Computed values

| Compound | Symmetry | System | Method | Result |
|---|---|---|---|---|
| SrCa₃O₄ | Pm3̄m | electron carriers | r²SCAN + spin-orbit coupling | Seebeck coefficient at 900 K (doping 1e+18 per cm³) -673 μV/K; Seebeck coefficient at 900 K (doping 1e+19 per cm³) -475 μV/K; Seebeck coefficient at 900 K (doping 1e+20 per cm³) -280 μV/K; Seebeck coefficient at 900 K (doping 1e+21 per cm³) -109 μV/K |
| PdZrF6 | R-3 | at 300 K | r²SCAN | frequency below which heat is carried (50%) 47 cm-1; frequency below which heat is carried (90%) 111 cm-1 |
| SrCo₂O₄ | P2₁/m | temp. 300 K | r²SCAN+U | median free path (heat carriers) 54 nm; median speed (heat carriers) 3.7 km/s; median lifetime (heat carriers) 14 ps |
| calcite-type ytterbium orthoborate | - | temp. 600 K | r²SCAN | frequency below which heat is carried (50%) 59 cm-1; frequency below which heat is carried (90%) 168 cm-1 |
| CuGaTeSe | Cc | - | r²SCAN | Frohlich mass (hole) 0.35 m_e; Frohlich mass (electron) 0.081 m_e |
| KLa2NbO6 | C2/m | - | r²SCAN | rms displacement at 298 K (K, a) 0.100 Å; rms displacement at 298 K (K, b) 0.112 Å; rms displacement at 298 K (K, c) 0.120 Å; rms displacement at 298 K (La, a) 0.070 Å; rms displacement at 298 K (La, b) 0.069 Å; rms displacement at 298 K (La, c) 0.073 Å |
| ScNi2Al | Fm-3m | - | r²SCAN | rms displacement along one axis at 0 K (Sc) 0.043 Å; rms displacement along one axis at 0 K (Ni) 0.047 Å; rms displacement along one axis at 0 K (Al) 0.050 Å |
| Ru2B3 | P63/mmc | at 300 K | r²SCAN | median free path (heat carriers) 120 nm; median speed (heat carriers) 4.0 km/s; median lifetime (heat carriers) 32 ps |